DFT results

compound, symmetry, case, theory, remark, result
Pd1 Pt1 Si2 (0 1 0) surface, Pmc21, 6.0 Å film, PBEsol, -, density of states within about 0.2 eV of the Fermi level 0.520 states/eV per atom
Eu1 Te1 (0 0 1) surface, Fm-3m, 15.9 Å film, PBEsol, doubtful, density of states within about 0.2 eV of the Fermi level 0.736 states/eV per atom; spin polarisation near the Fermi level 84.57 %
Se1 Ti1, -, "(100) thin film, about 10 Å thick", MS2, -, density of states within about 0.2 eV of the Fermi level 0.762 states/eV per atom
Mo1 Re1 S4, Pm, "two-dimensional (2D) nanosheet, 1 layer", PBE+D3(BJ), -, density of states within about 0.2 eV of the Fermi level 0.505 states/eV per atom
B2 RuAl, Pm-3m, "(110) surface, 12.6 Å film", PBEsol, -, density of states within about 0.2 eV of the Fermi level 0.930 states/eV per atom
Ag1 Ti2, -, "(001) thin film, about 12 Å thick, with Zr for the outermost Ti", r2SCAN, -, density of states within about 0.2 eV of the Fermi level 0.964 states/eV per atom
Al1 Ba2 Sb1, -, "(010) thin film, about 10 Å thick (on the ordered crystal's own axes), with Bi for the outermost Sb", PBE, -, density of states within about 0.2 eV of the Fermi level 0.907 states/eV per atom
MoP4, C2/c, -, LDA, -, density of states within about 0.2 eV of the Fermi level 0.087 states/eV per atom
N1 Ta1, -, "(11-20) thin film, about 7 Å thick", RPBE, -, density of states within about 0.2 eV of the Fermi level 0.529 states/eV per atom
CuNi3, -, "(111) film, about 8 Å thick, with Pt for the outermost Cu", PBE, -, density of states within about 0.2 eV of the Fermi level 1.506 states/eV per atom; spin polarisation near the Fermi level -69.37 %; largest spin moment on one atom 0.605 μB
Th2Ag, I4/mcm, "(101) surface, 11.3 Å film", PBEsol, -, density of states within about 0.2 eV of the Fermi level 1.395 states/eV per atom
rock-salt VC, Fm-3m, "(001) surface, 22.6 Å film", PBEsol, -, density of states within about 0.2 eV of the Fermi level 0.546 states/eV per atom
Si-II (1 1 0) surface, -, 6.7 Å film, SCC-DFTB (tight binding), -, density of states within about 0.2 eV of the Fermi level 0.547 states/eV per atom
B1 La1 N1 Ni1 (0 0 1) surface, P4/nmm, 14.7 Å film, r2SCAN, -, density of states within about 0.2 eV of the Fermi level 0.522 states/eV per atom
Al2 Mg1, P-3m1, -, LDA, -, density of states within about 0.2 eV of the Fermi level 0.357 states/eV per atom; mean Fermi velocity 11.68 10⁵ m/s
Co1 P1 W1 (0 0 1) surface, Pnma, 6.7 Å film, revPBE, -, density of states within about 0.2 eV of the Fermi level 0.697 states/eV per atom